{"compound": "orthorhombic intermetallic YSc(001)", "space_group": "Pmma", "system": "Y termination above Sc", "method": "r²SCAN", "outward relaxation of surface Y atoms relative to the slab center [Å]": -0.03}
{"compound": "tetragonal MgNi2O4 (magnesium nickel oxide)", "space_group": "I4_1/amd", "system": "(001) surface plane, half a plane of Mg termination above 2 O", "method": "r²SCAN", "outward relaxation of surface Mg atoms relative to the slab center [Å]": -1.30}
{"compound": "tetragonal SrAu2Si2 (strontium gold silicide)", "space_group": "I4/mmm", "system": "(103) surface plane, Au termination above Si", "method": "r²SCAN", "outward relaxation of surface Au atoms relative to the slab center [Å]": -0.32}
{"compound": "orthorhombic Li3AuS2 (lithium gold sulfide)", "space_group": "Ibam", "system": "(011) surface plane, half a plane of Li termination above S", "method": "r²SCAN", "outward relaxation of surface Li atoms relative to the slab center [Å]": -0.21}
{"compound": "rock-salt ScN(110)", "system": "ScN termination above ScN", "method": "r²SCAN", "outward relaxation of surface Sc atoms relative to the slab center [Å]": -0.13, "outward relaxation of surface N atoms relative to the slab center [Å]": -0.12}
{"compound": "NdOs2Si2", "space_group": "I4/mmm", "system": "(101) surface, ending in half a plane of Nd over Os", "method": "r²SCAN", "outward relaxation of surface Nd atoms relative to the slab center [Å]": -0.25}
{"compound": "tetragonal Zn3Ba2As2O2(103)", "space_group": "I4/mmm", "system": "half a plane of ZnO termination above BaZn", "method": "r²SCAN", "outward relaxation of surface Zn atoms relative to the slab center [Å]": -0.41, "outward relaxation of surface O atoms relative to the slab center [Å]": -0.21}
{"compound": "tetragonal CsSH(211)", "space_group": "I4/m", "system": "H termination above Cs2S2, H and H", "method": "r²SCAN+rVV10", "outward relaxation of surface H atoms relative to the slab center [Å]": 0.60}